CHCHCCHCHCHCO* → CHCHCHCCHCH* + CO* on Rh(100) by RPBE//rev-vdW-DF2 → E_a from the adsorbed reactant 0.65 eV
the reaction Ru(CH3)Cp(CO)2* → RuCp(CO)2* + CH3* on Ru(0001) precovered with 10.1 H per nm², 1.59 nm² cell by optB88-vdW//rev-vdW-DF2 (remark: the same calculation in rev-vdW-DF2 missed its lab check on clean surfaces' barriers; the search may have missed a lower arrangement of the layer) → E_a from the adsorbed reactant 0.54 eV, transition-state energy referenced to the vapor-phase reactant -1.80 eV, transition-state destabilization relative to the clean surface, both energies referenced to the gas (positive = less stable) 0.40 eV